Simulation summary

crystal & space group & case & theory & remark & electron affinity [eV] & observed \\
\hline
zinc-blende AlP & - & (110) facet, 9.6 Å thin film & HSE06 & - & 4.5 & - \\
Si3N4 & - & (0001) film, about 7 Å thick & PBEsol & - & 3.9 & - \\
SiS2 & - & (110) film, about 14 Å thick, with Te for the outermost S & r²SCAN & - & 4.2 & - \\
2H-ZnSe & - & (10$\bar{1}$0) facet, 6.9 Å thin film & PBE & - & 3.7 & ZnSe (F-43m): electron affinity = 4.09 eV (approximate value) \\
monoclinic GaIn$_2$Se$_3$ & No. 8 & sheet, layer count 2 & PBE+D3(BJ) & doubtful & 4.4 & - \\
GaAl2N3 & P3m1 & (11-20) surface, 4.7 Å film & PBE+D3 & - & 3.7 & - \\
GaNbO4 & Cmmm & (010) surface, 10.0 Å film & RPBE & - & 5.3 & - \\
2H-AlN & - & (10$\bar{1}$0) facet, 10.8 Å thin film & PBEsol & - & 3.1 & AlN (wurtzite, P63mc): electron affinity = 1.9 eV (298 K) \\